First-principles data

Compound  System  Functional  B-Cl distance (bond that the reaction forms) [Å]  B-Cl Mayer bond order (bond that the reaction forms)
encounter complex for gas-phase conversion of WH(O)Cl3 and BH3 into WH2(O)Cl2 and BH2Cl by ligand exchange  spin-zero state  ωB97X-D3(BJ)  3.38  0.00